Computed values

Task: estimate the r2SCAN result for Mg₆Cu₂Ag in Immm, orthorhombic.
Answer: absorptive part of the interband relative permittivity at 3 eV 4.5 and absorptive part of the interband relative permittivity at 5 eV 1.8

Q: What does r2SCAN+U+rVV10 give for Fe₂PuI₈ in C2/m, monoclinic?
A: The Fe spin moment magnitude (with SOC) is 3.56 μB and the Pu spin moment magnitude (with SOC) is 4.31 μB.

Task: estimate the r2SCAN result for titanyl sulfate in C2/c, monoclinic.
Answer: average Ti Bader charge 2.40 e, average S Bader charge 4.14 e and average O Bader charge -1.31 e

Q: What does r2SCAN give for tricalcium tungstate in P2₁/c, monoclinic?
A: The energy separation between the two highest valence bands is 0.00 eV.

Q: What does r2SCAN+rVV10 give for Na₃TlCl₄ in Pmmm, orthorhombic?
A: The m_h* along b is 0.28 m0, the hole mass parallel to the c-axis is 1.1 m0 and the hole eff. mass (a direction) is 8.3 m0.

Task: estimate the r2SCAN result for Ac₂N₂Te in C2/c, monoclinic.
Answer: main component V_zz of the EFG tensor at Ac -15.7 ×10²¹ V/m², asymmetry parameter of the electric field gradient at Ac 0.97, main component V_zz of the EFG tensor at N 5.85 ×10²¹ V/m², asymmetry parameter of the electric field gradient at N 0.17, abs(C_Q) for N 2.89 MHz and highest-frequency N NQR line 2.29 MHz

Q: What does r2SCAN+rVV10 give for V₂Te₃Se in C2/m, monoclinic?
A: The d_NN(V–Se) is 2.46 Å and the d_NN(V–Te) is 2.66 Å.

Q: What does r2SCAN give for W₂RhB₂ in Immm, orthorhombic (remark: metallic, and in good metals electrons carry most of the heat)?
A: The K/μ is 1.86, the longitudinal sound velocity is 6.29 km/s, the transverse wave speed c_T is 3.52 km/s, the average acoustic velocity is 3.92 km/s, the Debye temperature is 523 K and the κ_min is 1.5 W m-1 K-1.